| Compound | Symmetry | Case | Theory | Remark | Result |
|---|---|---|---|---|---|
| titanium silicide TiSi2 | Fddd | complex of a H interstitial and the Ti vacancy, a < b < c axis setting | r²SCAN | not checked against measurements | formation energy relative to the most stable H site in the extreme Ti-rich limit, where a native defect has zero formation energy 3.85 eV; formation energy relative to the most stable H site in the extreme Si-rich limit, where a native defect has zero formation energy 0.19 eV; relative formation energy of H (most stable site = 0) at chemical potentials midway between the two limits 2.02 eV |
| zirconium silicide ZrSi2 | Cmcm | complex of a H interstitial and the Zr vacancy | GGA-PBEsol | not checked against measurements | formation energy relative to the most stable H site in the extreme Zr-rich limit, where a native defect has zero formation energy 4.24 eV; formation energy relative to the most stable H site in the extreme Si-rich limit, where a native defect has zero formation energy 0.00 eV; relative formation energy of H (most stable site = 0) at chemical potentials midway between the two limits 1.50 eV |